Si5GeSn4 (I-4m2), at 2 GPa
functional: HSE
unit-cell parameter a: 4.147 Å
c-axis length: 29.33 Å
D_calc: 4.529 g cm⁻³
mean nearest-neighbour distance: 2.529 Å
distance from silicon to the closest atom in its first coordination shell: 2.450 Å
distance from silicon to the furthest atom in its first coordination sphere: 2.566 Å

In2SbTe (P4/mmm, no. 123)
functional: HISS
remark: without LO-TO splitting
top zone-centre optical mode: 139 cm⁻¹